Calculated properties

formula & theory & remark & result \\
\hline
decomposition of surface-bound W(CH₃) to surface-bound W(CH₂) and hydrogen adatom on W(110) & harmonic transition-state theory on r2SCAN+rVV10//rev-vdW-DF2 & the same calculation in rev-vdW-DF2 missed its lab check on barriers & log₁₀ of the forward rate constant kf (s⁻¹) at 200 °C 7.7; log₁₀ of the forward rate constant kf (s⁻¹) at 300 °C 8.4; log₁₀ of the forward rate constant kf (s⁻¹) at 400 °C 8.8; log10 of the site-normalized backward rate constant in s⁻¹ at unit coverages, 300 °C 4.1 \\
formation of cyclo[C(CHC)CHCHCHCH]* and H* from cyclo[C(CHCH)CHCHCHCH]* on the Ir(111) facet & harmonic transition-state theory on RPBE//rev-vdW-DF2 & - & log₁₀ of the forward rate constant kf (s⁻¹) at 200 °C 8.3; log₁₀ of the forward rate constant kf (s⁻¹) at 300 °C 9.2; log₁₀ of the forward rate constant kf (s⁻¹) at 400 °C 9.8; log10 of the site-normalized backward rate constant in s⁻¹ at unit coverages, 300 °C 8.8 \\
CH₃C(C)CC(CH₃)CO(a) → CH₃C(C)CCCH₃(a) + CO(a) on the ruthenium (101̄1) surface & harmonic transition-state theory on optB88-vdW//rev-vdW-DF2 & the same calculation in rev-vdW-DF2 missed its lab check on barriers & log₁₀ of the forward rate constant kf (s⁻¹) at 200 °C 3.4; log₁₀ of the forward rate constant kf (s⁻¹) at 300 °C 5.3; log₁₀ of the forward rate constant kf (s⁻¹) at 400 °C 6.7; log10 of the site-normalized backward rate constant in s⁻¹ at unit coverages, 300 °C 0.0 \\
conversion of adsorbed CH₂CHO and adsorbed oxygen into adsorbed CH₂CO and adsorbed OH on Mo(110) & harmonic transition-state theory on RPBE//rev-vdW-DF2 & - & log10 of the forward rate constant in s⁻¹ at 200 °C, per site at unit coverages -3.2; log10 of the forward rate constant in s⁻¹ at 300 °C, per site at unit coverages -0.3; log10 of the forward rate constant in s⁻¹ at 400 °C, per site at unit coverages 1.7; log10 of the site-normalized backward rate constant in s⁻¹ at unit coverages, 300 °C 6.6 \\